According to HSE06-D3(BJ)//r2SCAN+rVV10, the reaction Hf(PMe3)2* + 4 F* → Hf vacancy + HfF4(PMe3)2(g) at a top Hf atom (originally bonded to 6 F; already out on the surface, 6.3 Å from its lattice site) on F-terminated m-HfO2(-111) (18.3 F nm⁻²) (in a rebuilt form of the surface, 1.31 nm² cell) (remark: not checked against measurements; a state may be metastable; the surface has many rebuilt forms, and lower ones may exist; the surface is metastable, as it has a lower form) has a desorption energy of the etching product of 3.99 eV.